Computed values

crystal	symmetry	method	mean atomic volume [Å^3/atom]
Mg3Pt3Bi2Sb	P3m1	DFT-r2SCAN	21.9
SnICl	P6₃mc	DFT-r2SCAN	36.7